DFT results

## monoclinic Fe$_3$Pt$_4$PdNi$_4$ [Pm], neutral nickel-on-iron antisite defect (Ni$_{Fe}$) (next to 5 Ni and 7 Pt), supercell size: 24 atoms, reference: pure elements
GGA-PBEsol results
energy of formation: 0.2 eV